Computed values

CuLi₂NaO₂ in I4mm, No. 107 | SevenNet-l3i5 (machine-learned potential) | volume 12.1 Å³/atom